Formula & Space group & Case & Functional & Remark & Result \\
\hline
BaAu2Ga2(1 0 0) slab & I4/mmm, #139 & 9.1 Å film & PBEsol & - & density of states within about 0.2 eV of the Fermi energy 0.711 states/eV per atom \\
Li2Cu2TeO6 & C2/m, #12 & neutral Xe_{i} center, 33-atom cell, from the pure elements & PBEsol & - & formation energy E_f 5.44 eV \\
SiGe2Sb3Te9 & Cm & - & rev-vdW-DF2 & - & density of states within about 0.4 eV of the Fermi energy 0.484 states/eV per atom; mixing energy relative to GeSbTe3 and SiSbTe3 in the R3m structure -2.662 meV/atom \\
Ba4Ag2N(0 1 0) slab & P2_1/m, #11 & 11.5 Å film & r2SCAN & - & average distance from each atom to its closest neighbor 2.732 Å; shortest nearest-neighbor distance 2.391 Å \\
Mo2Sb3 & C2/m, #12 & - & MACE-MPA-0 (machine-learned potential) & - & bulk modulus K 130 GPa \\
CdHgSeTe(11-20) slab & R3m, #160 & 6.7 Å film & PET-MAD-S 1.6 (machine-learned potential) & - & surface energy γ 0.26 J/m2 \\
tristrontium silicate & P4/ncc, #130 & Rb_{Sr} center (6-fold site), 1 in 12 & DD-RSH-CAM & doubtful & net spin magnetisation per cell 1 μ_B \\
MgO & Fm-3m & As substituting for Mg, 1 in 27 & r2SCAN & - & net spin magnetisation per cell 1 μ_B; max. atomic spin moment m_s 0.366 μ_B \\
Al4BN4P & Cm, #8 & - & TM & doubtful: it includes the strain energy of another functional's geometry & mixing energy relative to B5N4P and Al5N4P in the Imm2 structure 168.2 meV/atom \\
Sn2SSe3 & P-1, #2 & two-dimensional (2D) nanosheet, 1 layer & optB88-vdW & - & electron affinity 5.37 eV \\
CuPdBiSe3 & P212121 & (010) surface, 7.9 Å film & HSE12 & - & electron affinity 4.69 eV \\
Ba2Sr2Zn & Fmmm, #69 & - & PBEsol & - & average volume per atom 44.8 Å^3/atom \\
BaScSi & P4/nmm, #129 & - & HSE06 & doubtful: it includes the strain energy of another functional's geometry & formation energy from the elements -0.54 eV/atom \\
CsPS3 & Immm, #71 & Se_{S} center (5-fold site), 1 in 18 & HSE06 & - & lattice constant a 7.353 Å; lattice constant b 9.387 Å; length of lattice vector c 9.704 Å; average distance from the impurity site to its closest neighbour 2.129 Å; change in average atomic volume 0.693 % \\
hafnium triselenide & P2_1/m, #11 & Cr_{Hf} center, 1 in 8 & r2SCAN & - & net spin magnetisation per cell 2 μ_B; max. atomic spin moment m_s 2.762 μ_B \\
Co3Pt2Ni4 & - & film, in (100) orientation,, about 11 Å thick (on the ordered crystal's own axes), with Cu for the outermost Ni & r2SCAN & - & density of states within about 0.2 eV of the Fermi energy 0.882 states/eV per atom; electron spin polarization in an energy window around E_F -69.02 %; max. atomic spin moment m_s 2.148 μ_B \\
In2Ga3As3Sb2 & Imm2 & (100) surface, 6.3 Å film & LDA & - & computed energy gap 0.25 eV \\
CaSnBr4 & C2/m, #12 & neutral Ca_{i} center, 36-atom cell, from the pure elements & r2SCAN & doubtful: it includes the strain energy of another functional's geometry & formation energy E_f -1.93 eV \\
ScIn3Bi2O4 & Amm2, #38 & - & HSE06 & doubtful: the cell and its end members may not have kept one structure & mixing energy relative to Sc2BiO2 and In2BiO2 in the I4/mmm structure 4.069 meV/atom \\
Mg6ZnIn2 & P-62m, #189 & Al_{Mg} center (12-fold site), 1 in 18 & r2SCAN & - & lattice constant a 8.031 Å; length of lattice vector c 3.422 Å; average nearest-neighbor distance at the 12-coordinate dopant site 3.102 Å; change in average atomic volume -1.001 % \\
Ag3PTe4 & Pmn21 & (100) surface, 8.6 Å film & PBEsol & - & electron affinity 3.77 eV \\
Sc4MoAl3 & I4/mmm, #139 & - & r²SCAN+SOC & - & density of states within about 0.4 eV of the Fermi energy 0.591 states/eV per atom \\
Mn2CoNi5 & P4/mmm & - & PBEsol+DMFT & - & highest long-lived on-site d-electron moment in the paramagnetic (PM) phase 3.448 μ_B; maximum instantaneous local moment of a d shell 3.626 μ_B \\
Pb4CdS5(1 0 0) slab & I4/m, #87 & 9.2 Å film & HISS & doubtful: it includes the strain energy of another functional's geometry & surface energy γ 0.32 J/m2 \\